Compound & Case & Functional & Remark & Result \\
\hline
(101) surface of α-cristobalite SiO$_2$ with a single-silanol density of 4.9 nm⁻² & C atom (in C10H28GeO2SbSi2; bonded to 3 H and C; one of 2 alike) of the adsorbed product of the step O-Ge(OEt)3* + Sb(SiMe3)3 → O-Ge(OEt)2(Sb(SiMe3)2)* + SiMe3(OEt) (earlier: Ge(OEt)4 binds at O-H and loses OEt as EtOH), at a coverage of 0.61/nm² & r2SCAN ΔSCF on r2SCAN+rVV10 geometries & not checked against measurements; the product may have lower forms & initial-state part of the C 1s shift (relative to C bonded to 3 H and C in gaseous Ge(OEt)4) 0.65 eV \\
SiO2 on the polar faces of 4H-SiC & C atom (bonded to 4 Si at 1.79 to 1.86 Å; 2.5 Å from the defect's centre; 1.6 Å into the 4H-SiC from the interface at the Si face (0001) of 4H-SiC) at a C dangling bond (backed by three Si, a C adatom over a second-layer C) with N in place of the C (charge -1; spin moment 1 μB; 0.3 Å into the amorphous SiO2 from the interface at the Si face (0001) of 4H-SiC) in a stack & PBEsol ΔSCF on HSE06 geometries & atoms' shifts narrowly missed their lab check; one small model of the interface; its carriers may lie in a trap of the stack's own; atoms move off their sites & initial-state (IS) core-level shift ΔE$_{IS}$ of C 1s, with the mean binding energy inside defect-free 4H-SiC taken as zero -1.26 eV; screening contribution to the C 1s binding-energy shift, referenced to the average peak position inside the 4H-SiC without the defect 0.10 eV \\
structurally distorted (100)-oriented cubic TaN with a bare surface & C atom (bonded to 3 H and C; one of 4 alike) of intact adsorbed SiH2(NEt2)2, at a coverage of 0.65/nm² & r2SCAN ΔSCF on r2SCAN+rVV10 geometries & not checked against measurements; the thin slab distorts; the surface is metastable, as it has a lower form; the slab is probably too thin, so it may be 0.4 eV off & initial-state part of the C 1s shift (relative to C bonded to 3 H and C in gaseous SiH2(NEt2)2, after adding the adsorbate-free surface's work function) 0.97 eV \\
hydroxylated hexagonal La$_2$O$_3$(0001) (10.0 OH/nm²) & C atom (in C4H12N2Ti; bonded to 3 H and N; one of 4 alike) of the adsorbed product of the step O-H* + O-Ti(NMe2)3* → (O)2Ti(NMe2)2* + HNMe2 (earlier: Ti(NMe2)4 binds at O-H and loses NMe2 as HNMe2), at a coverage of 0.83/nm² & r2SCAN ΔSCF on r2SCAN+rVV10 geometries & not checked against measurements; one of several forms of this termination; the surface is metastable, as it has a lower form; the product may have lower forms & initial-state part of the C 1s shift (relative to C bonded to 3 H and N in gaseous Ti(NMe2)4, a mean over 8 such atoms) -0.33 eV \\
H/Ru(0001) (1 ML, fcc hollow) & C atom (in C8H21HfO4; bonded to 3 H and C; C-C 1.51 Å) of reacted Hf(OEt)4 (turned into C8H21HfO4 (with H from the slab, on Ru)), at a coverage of 0.63/nm² & r2SCAN ΔSCF on r2SCAN+rVV10 geometries & not checked against measurements; other products may be lower & initial-state part of the C 1s shift (relative to C bonded to 3 H and C in gaseous Hf(OEt)4, after adding the adsorbate-free surface's work function) 1.10 eV \\
bare Si(100), with buckled dimers (p(2×2)) & C atom (bonded to 2 C and O) of intact adsorbed phenol, coverage 0.85 per nm² & r2SCAN ΔSCF on r2SCAN+rVV10 geometries & not checked against measurements & initial-state part of the C 1s shift (relative to C bonded to O and 2 C in gaseous phenol) 0.79 eV \\
adsorbate-free Ta (110) facet & C atom (bonded to 3 H and Si; one of 5 alike) of intact adsorbed SiMe3(NHSiMe3), at a coverage of 0.81/nm² & r2SCAN ΔSCF on r2SCAN+rVV10 geometries & not checked against measurements & initial-state part of the C 1s shift (relative to C bonded to 3 H and Si in gaseous SiMe3(NHSiMe3), after adding the adsorbate-free surface's work function) 1.87 eV \\
β-Si$_3$N$_4$(0001) with 6.0 F and 6.0 NH per nm² & C atom (in C4H10AlO; bonded to 3 H and Al) of reacted AlMe2(OiPr) (split into C4H10AlFO (with F from the slab, on F) and CH3 (on Si)), at a coverage of 0.67/nm² & r2SCAN ΔSCF on r2SCAN+rVV10 geometries & not checked against measurements; other products may be lower & initial-state part of the C 1s shift (relative to C bonded to 3 H and Al in gaseous AlMe2(OiPr)) -0.02 eV \\
fluorinated monoclinic HfO$_2$($\bar{1}$11) surface (18.3 F/nm²) & C atom (bonded to 2 O and C) of intact adsorbed CF3COOH, at a coverage of 0.76/nm² & r2SCAN ΔSCF on r2SCAN+rVV10 geometries & not checked against measurements; the surface is metastable, as it has a lower form; a bond of the surface opens & initial-state C 1s binding energy shift with respect to C bound to 2 O and another C in gaseous CF$_3$COOH 1.84 eV \\
monoclinic ZrO$_2$ & complex formed by a carbon-on-oxygen substitution and a carbon-on-oxygen substitution, charge 0, on the O site with 4 Zr at 2.15 to 2.27 Å and the O site with 3 Zr at 2.05 to 2.16 Å, atom: C with 1 C at 1.37 Å and 3 Zr at 2.19 to 2.42 Å, part of the defect & r2SCAN ΔSCF & such values missed their lab check & initial-state component of the C 1s XPS chemical shift, referenced to the carbon interstitial in the +4 charge state -7.74 eV \\
bare GaN (10$\bar{1}$0) substrate & C atom (in C5H7O2; bonded to O and 2 C; one of 2 alike) of reacted acetylacetone (enol) (split into C5H7O2 (on Ga) and H (on N)), at a coverage of 1.01/nm² & r2SCAN ΔSCF on r2SCAN+rVV10 geometries & not checked against measurements; other products may be lower & initial-state part of the C 1s shift (relative to C bonded to O and 2 C in gaseous Hacac, C-O 1.25 Å, C-C 1.43 to 1.50 Å) 0.79 eV \\